When pentasodium triphosphate (C2/c, No. 15) is calculated with DFT-r2SCAN, the bulk modulus is 49 GPa.
When KCuAm2Se4 (Cmcm, No. 63) is calculated with r²SCAN+rVV10, the mean Bader charge (K) is 0.82 e, the mean Bader charge (Cu) is 0.38 e, the mean Bader charge (Am) is 1.58 e and the mean Bader charge (Se) is -1.09 e.
We ran DFT-r2SCAN on BaRh3Si2 (Imma) and found that its electrons per atom (filled shells, Ba 5p) is 5.9, its band centre from the Fermi level (filled shells, Ba 5p) is -13.02 eV, its electrons per atom (filled shells, Rh 4d) is 8.5, its band centre from the Fermi level (filled shells, Rh 4d) is -2.57 eV, its electrons per atom (filled shells, Si 3p) is 2.8 and its band centre from the Fermi level (filled shells, Si 3p) is -3.76 eV.
We ran DFT-r2SCAN on Ba2Mg7F18 (P-1) and found that its volume is 12.2 Å³ per atom.
We ran DFT-r2SCAN on HfCoAs2 (P4/nmm) and found that its electrons per atom (filled shells, As 4p) is 3.6 and its band centre from the Fermi level (filled shells, As 4p) is -4.62 eV.
When FrCr3S5 (C2/m, No. 12) is calculated with DFT-r2SCAN, the energy above hull is 0.0 meV/atom, the density is 4.84 g/cm³ and the formation energy with spin-orbit coupling is -1.149 eV/atom.
We ran DFT-r2SCAN on Pd6Ag5Bi (Immm) and found that its plasma frequency is 4.78 eV, its rms Fermi velocity is 7.26 ×10⁵ m/s, its resistivity times mean free path is 16.5 ×10⁻¹⁶ Ω m², its lowest plasma frequency is 4.25 eV, its highest plasma frequency is 5.59 eV and its resistivity times mean free path along best axis is 12.6 ×10⁻¹⁶ Ω m².
When SrLaAuGe (F-43m, No. 216) is calculated with DFT-r2SCAN, the reflectance (450 nm) is 63 %, the reflectance (550 nm) is 61 %, the reflectance (633 nm) is 52 % and the reflectance (650 nm) is 50 %.